When GeZrO3 in R3m is calculated with vdW-DF-cx, the formation enthalpy is -2.60 eV per atom.
We ran DFT-r2SCAN on Ni7Ga3 in C2/m (remark: doubtful: it includes the strain energy of another functional's geometry) and found that its formation enthalpy is -0.31 eV per atom.